Computed values

1. bare Co(0001), surface Co atom (bonded to 9 Co, and to C of the adsorbate; 0.2 Å above the adsorbate-free surface's top heavy atom) beside intact adsorbed MgCp2, coverage 1.19 per nm²: r2SCAN ΔSCF on r2SCAN+rVV10 geometries (remark: its lab check passed, but had no case like this; partly dissociated, with a bond stretched by over 18%; its calibration, in a metal, may not carry over; at best metastable, as a reacted form is lower; about the mean of a spin-split line) Co 2p3/2 BE (vs. EF, one-point calibration to experiment) 778.31 eV